MgHfPdIn [F-43m] was studied in LDA, where its ΔEf equals -0.42 eV/atom. As measured, SrWO4 (I41/a) has a formation enthalpy of -393 kcal/mol, or -2.84 eV/atom (298 K). SrWO4 [P2/c] was studied in PBEsol, where its ΔEf equals -2.67 eV/atom. La2TeSeHF [Imm2] was studied in LDA (remark: doubtful: it includes the strain energy of another functional's geometry), where its ΔEf equals -2.23 eV/atom. TiCr2CN2 [P3m1] was studied in HSE06 (remark: doubtful), where its ΔEf equals -0.24 eV/atom. Within optB88-vdW, Pt3Se4TeS [Cm] is found to have a ΔEf of -0.38 eV/atom. Within r2SCAN, defect chalcopyrite zinc aluminum selenide is found to have a ΔEf of -0.99 eV/atom. Within LDA, InMnVBr6 [P312] is found to have a ΔEf of -1.18 eV/atom. Within optB88-vdW, MgHg5Se4Te2 [P31m] (remark: doubtful: it includes the strain energy of another functional's geometry) is found to have a ΔEf of -0.41 eV/atom. FrPb2F5 [I4/mmm] was studied in PBEsol+SOC (remark: doubtful: it includes the strain energy of another functional's geometry), where its ΔEf equals -2.38 eV/atom. Ti3Te5Se [P31m] was studied in rVV10, where its ΔEf equals -0.72 eV/atom. Ba2GaTe4 [P21/m] was studied in PBEsol, where its ΔEf equals -1.14 eV/atom. Cd2HgZnTe4 [P3m1] was studied in LDA, where its ΔEf equals -0.31 eV/atom.